1. Bi4Si3O12 (I-43d), W substituting for Bi, 1 in 8: r2SCAN-L total spin moment per cell 3 μB, largest single-site spin moment (m_max) 2.251 μB
2. RbCuCl₃ (rubidium copper trichloride) (C2/c), neutral Li interstitial defect (Liᵢ), 40-atom supercell: DFT (PBEsol) (remark: doubtful: the moment doesn't fit the electron count, so bands are partly filled on this k-mesh) total spin moment per cell 6.681 μB, largest single-site spin moment (m_max) 0.499 μB
3. GaMoO₄ (I4₁md), neutral H interstitial defect (Hᵢ), 36-atom supercell: vdW-DF2 total spin moment per cell 6.969 μB, largest single-site spin moment (m_max) 1.327 μB
4. K2CuNbS4 (Fddd), Pb substituting for Cu, 1 in 4: DFT (PBEsol) total spin moment per cell 1 μB, largest single-site spin moment (m_max) 0.166 μB